First-principles data

Ir(111), with a quarter layer of O in fcc hollows (2×2), Cl atom (in Cl2P; bonded to P, and to Ir of the surface) of reacted PCl3 (split into Cl2P (on Ir and O) and Cl (on Ir)), coverage 0.98 per nm² by r²SCAN+rVV10 (remark: other products may be lower) => d(Cl–P) 2.18 Å, length of the Cl-Ir bond to the substrate 2.45 Å, vertical position with respect to the top non-H surface atom prior to adsorption 1.2 Å